Computed values

When TiCl4·5H2O (C2/c) is calculated with r2SCAN+rVV10, the energy spacing of the two uppermost valence bands is 0.00 eV.
When C₁₆H₁₈N₄Na₂O₁₂V₂ (P1̄) is calculated with r2SCAN+rVV10, the energy spacing of the two uppermost valence bands is 0.10 eV.
We ran r2SCAN on trigonal lanthanum scandium borate and found that its energy spacing of the two uppermost valence bands is 0.10 eV.
We ran r2SCAN on NaLiPbF6 (P-31c) and found that its energy spacing of the two uppermost valence bands is 0.00 eV.
We ran r2SCAN on Ca₆Cl₂IN₃ (P3̄m1) and found that its energy spacing of the two uppermost valence bands is 0.00 eV.
When CsK3Na2Bi2 (P3m1) is calculated with r2SCAN+rVV10, the energy spacing of the two uppermost valence bands is 0.00 eV.
When zinc diarsenide (P4₃2₁2) is calculated with r2SCAN, the energy spacing of the two uppermost valence bands is 0.00 eV.
We ran r2SCAN+rVV10 on AsCaCl₆Tl (P312) and found that its energy spacing of the two uppermost valence bands is 1.35 eV.
We ran r2SCAN on CsO₃SnTl (C2/c) and found that its energy spacing of the two uppermost valence bands is 0.00 eV.
When C₆H₉N₅O₄ (P1̄) is calculated with r2SCAN+rVV10, the energy spacing of the two uppermost valence bands is 0.00 eV.
When C₁₀H₁₄N₂O₄Se (P2₁) is calculated with r2SCAN+rVV10, the energy spacing of the two uppermost valence bands is 0.00 eV.
We ran r2SCAN+rVV10 on C₂₁H₁₄N₂O (P2₁) and found that its energy spacing of the two uppermost valence bands is 0.05 eV.
We ran r2SCAN+rVV10 on C2H6N4S2 (C2/c) and found that its energy spacing of the two uppermost valence bands is 0.00 eV.
We ran r2SCAN on BeCuP (P4/nmm) and found that its energy spacing of the two uppermost valence bands is 0.00 eV.
We ran r2SCAN+rVV10 on C₄H₁₀Cl₂GaN (P2₁/c) and found that its energy spacing of the two uppermost valence bands is 0.00 eV.
When AgISe₃ (Pmna) is calculated with r2SCAN+rVV10, the energy spacing of the two uppermost valence bands is 0.00 eV.